Simulation summary

compound	space group	case	method	V/N [Å³ per atom]
orthorhombic CoPd2	Immm, #71	spins parallel	BEEF-vdW	14.4
rhombohedral Cd2Zn5S5Se2	R3m, #160	-	Stillinger-Weber (force field)	22.0
monoclinic BeCd3SeTe3	Cm, #8	-	HSE06	30.1
Sc2Co2Al	Immm	-	vdW-DF-cx	15.4
tetragonal Zr2VW3	P4/mmm, #123	-	r2SCAN	17.3
monoclinic ScBi3Se4Te2	Cm, #8	-	rev-vdW-DF2	29.9
MgCdHg4P4	C2/m	-	MACE-MPA-0 (machine-learned potential)	23.1
C14H20AuF12N2O2	P2/c	-	r²SCAN+D4	9.6
cubic CrRh3	Pm-3m, #221	+1% biaxial strain in the (001) plane	MACE-MPA-0 (machine-learned potential)	14.0
BaSiS3	C2/m	-	PBEsol	24.3
Ni2BC	P21/m	-	PBEsol	7.9
triclinic C9H7P3	P-1, #2	-	rVV10	13.0